Calculations on a (110)-oriented tetragonal In2AsBi surface (I-42d, #122) (6.9 Å thick film) with sX-LDA yield a computed electronic band gap of 0.34 eV.